Crystal	Space group	Theory	Remark	E_mix (ref. GeSc₂Te₄ and GeGa₂Te₄, both I4̄) [meV/atom]
GeScGaTe4	I-4	MS1	doubtful: the cell and its end members may not have kept one structure	12.61